1. Y4SiPTeSe (Imma), C2/m order with 50% unlike pairs: SevenNet-0 (machine-learned potential) relative energy vs. P2/m ordering 1.829 meV per atom